Compound; Case; Method; Remark; log10 of the rate constant from the adsorbed state in s⁻¹ at 250 °C
methylated amorphous SiO2 (a model of SiOCH), with 2.8 Si-CH3 and 1.4 OH per nm²; reaction O-H* + SiH3Cl → O-SiH2Cl* + H2, 1.45 nm² cell, gas at 10 Pa; transition-state theory on optB88-vdW//r2SCAN+rVV10; "r2SCAN+rVV10 missed its lab check on sticking probabilities; one patch of a glass that a learned potential made; the slab may have a lower form; with estimated vibrations"; -3.0
OH/NH-covered β-Si₃N₄(0001), with 6.0 OH nm⁻² and 6.0 NH nm⁻²; "reaction O-[C3H9Si]* + HfCl4 → O-HfCl3* + [C3H9Si]Cl at a full inhibitor layer of (dimethylamino)trimethylsilane (bound by SiMe3(NMe2) + H* → SiC3H9* + C2H7N; 2.0 per nm²), 1.50 nm² surface unit cell, gas-phase pressure of 10 Pa"; transition-state theory on HSE06-D3(BJ)//r2SCAN+rVV10; "not checked against measurements; the slab has a lower form; with estimated vibrations"; -5.2
a-Al₂O₃ with an OH site density of 7.2 sites/nm²; "reaction Mo(CO)6 → Mo(CO)5* + CO at a full inhibitor layer of methanesulfonic acid (bound by MeSO3H + OH* → CH3SO3* + H2O; 3.6 per nm²), less one molecule per cell,, 1.11 nm² surface unit cell, gas-phase pressure of 10 Pa"; transition-state theory on rev-vdW-DF2//r2SCAN+rVV10; "not checked against measurements; from a constrained structure, not a true saddle; one patch of a glass that a learned potential made; the slab has a lower form; with estimated vibrations"; -5.5
a-HfO₂ with an OH site density of 6.7 sites/nm²; "reaction O-[C4H12NSi]* + Hf(NMe2)4 → O-Hf(NMe2)3* + [C4H12NSi]NMe2 (Hf(NMe2)4 = tetrakis(dimethylamido)hafnium) at a full inhibitor layer of bis(dimethylamino)dimethylsilane (bound by SiMe2(NMe2)2 + H* → SiC4H12N* + C2H7N; 1.7 per nm²), less one molecule per cell,, 1.19 nm² surface unit cell, gas-phase pressure of 10 Pa"; transition-state theory on optB88-vdW//r2SCAN+rVV10; "not checked against measurements; from a constrained structure, not a true saddle; one patch of a glass that a learned potential made; with estimated vibrations"; -6.0